{"formula": "tetragonal IrRu(110) surface", "sg": "#141", "case": "film 8.1 angstroms in thickness", "xc": "r²SCAN", "surface energy [J/m²]": 3.1}
{"formula": "tetragonal Au2GaSrZn(100) surface", "sg": "#119", "case": "film 10.7 angstroms in thickness", "xc": "r²SCAN", "surface energy [J/m²]": 0.9}
{"formula": "InAl3P2Sb2", "sg": "R3m", "case": "(11-20) surface, 10.5 Å film", "xc": "GGA-PBEsol", "surface energy [J/m²]": 0.6}
{"formula": "BaMnFeAs2", "sg": "I-4m2", "case": "(100) surface, 5.9 Å film", "xc": "PET-OMat-S (machine-learned potential)", "surface energy [J/m²]": 0.9}
{"formula": "RbKCaH4", "sg": "I4mm", "case": "(100) surface, 11.0 Å film", "xc": "r²SCAN", "surface energy [J/m²]": 0.3}
{"formula": "monoclinic Al3Ga8(100) surface", "sg": "#12", "case": "film 12.8 angstroms in thickness", "xc": "r²SCAN", "surface energy [J/m²]": 0.6}
{"formula": "TiPtGe2", "sg": "Pmc21", "case": "(010) surface, 19.3 Å film", "xc": "r2SCAN+rVV10", "remark": "doubtful: it includes the strain energy of another functional's geometry", "surface energy [J/m²]": 1.7}
{"formula": "tetragonal Al3Ni2Ru(101) surface", "sg": "#123", "case": "film 11.2 angstroms in thickness", "xc": "HSE", "remark": "doubtful: it includes the strain energy of another functional's geometry", "surface energy [J/m²]": 2.6}
{"formula": "hexagonal AgC2GaV4(11-20) surface", "sg": "#187", "case": "film 4.3 angstroms in thickness", "xc": "r²SCAN", "surface energy [J/m²]": 2.5}
{"formula": "monoclinic Pt5Ta(110) surface", "sg": "#12", "case": "film 14.1 angstroms in thickness", "xc": "mBEEF", "remark": "doubtful: it includes the strain energy of another functional's geometry", "surface energy [J/m²]": 2.3}
{"formula": "orthorhombic GeZr(010) surface", "sg": "#63", "case": "film 5.0 angstroms in thickness", "xc": "HSEsol+SOC", "remark": "doubtful: it includes the strain energy of another functional's geometry", "surface energy [J/m²]": 1.5}
{"formula": "tetragonal Co2NiPd2(110) surface", "sg": "#107", "case": "film 5.5 angstroms in thickness", "xc": "r²SCAN", "surface energy [J/m²]": 2.0}
{"formula": "tetragonal Co2P2Y(100) surface", "sg": "#129", "case": "film 7.7 angstroms in thickness", "xc": "GGA-PBEsol", "surface energy [J/m²]": 1.7}
{"formula": "monoclinic Br2Cl4Tl2W(001) surface", "sg": "#12", "case": "film 11.4 angstroms in thickness", "xc": "PET-OMat-S (machine-learned potential)", "surface energy [J/m²]": 0.0}
{"formula": "monoclinic Ag2GeSr2(010) surface", "sg": "#15", "case": "film 11.9 angstroms in thickness", "xc": "HSEsol", "remark": "doubtful: it includes the strain energy of another functional's geometry", "surface energy [J/m²]": 0.7}
{"formula": "orthorhombic HNSr(110) surface", "sg": "#63", "case": "film 12.0 angstroms in thickness", "xc": "HISS", "remark": "doubtful: it includes the strain energy of another functional's geometry", "surface energy [J/m²]": 0.5}